Calculated properties

r2SCAN meta-GGA gives LiN₄ReZn₂ [Pmn2₁, no. 31] a mean Bader basin volume (Li) of 3.3 Å³, a mean Bader basin volume (Zn) of 10.7 Å³, a mean Bader basin volume (Re) of 12.1 Å³ and a mean Bader basin volume (N) of 14.9 Å³. r2SCAN meta-GGA predicts that BaC₂MgO₆ [R3̄c, no. 167] has an electrons per atom (filled shells, Ba 5p) of 6.0, a band centre from the valence band top (filled shells, Ba 5p) of -10.80 eV, an electrons per atom (filled shells, C 2p) of 1.4, a band centre from the valence band top (filled shells, C 2p) of -6.15 eV, an electrons per atom (filled shells, O 2p) of 4.9 and a band centre from the valence band top (filled shells, O 2p) of -3.32 eV.